| formula | system | theory | remark | energy difference at charge -1 (hydroxyl next to two trapped electrons minus hydride) [eV] |
|---|---|---|---|---|
| interstitial H in amorphous Ga-Sn oxide (Ga:Sn = 1:1) | mean over sites | HSE06 (relaxed in HSE06) | a learned potential made the glass; not checked against measurements; some of its traps are shallow in r2SCAN, and may ionise in a larger cell | -1.16 |
| interstitial H in amorphous In-Ga-Sn oxide (In:Ga:Sn = 1:1:1) | mean over sites | HISS | a learned potential made the glass; not checked against measurements; some of its traps are shallow in r2SCAN, and may ionise in a larger cell | -0.94 |
| H interstitial in an amorphous In-Zn mixed oxide (In:Zn = 1:5 by moles of metal) | mean over sites | DFT-HSE06 | a learned potential made the glass; not checked against measurements; some of its traps are shallow in r2SCAN, and may ionise in a larger cell | -0.16 |